First-principles data

- Sc2NiGa [P4/mmm], (110) surface, 9.1 Å film: LDA calculated bandgap 0.00 eV
- In2Ni6N [Fm-3m], (1 1 1) facet, slab thickness = 8.7 Å: r2SCAN+rVV10 calculated bandgap 0.00 eV
- rock-salt InSe [Fm-3m], (0 0 1) facet, slab thickness = 17.4 Å: r2SCAN+SOC calculated bandgap 0.00 eV; vs lab value: bulk InSe (phase not stated): band gap 1.3 eV (300 K)
- Pd2Pt3 [I4/mmm], (1 1 0) facet, slab thickness = 5.8 Å: HSEsol calculated bandgap 0.00 eV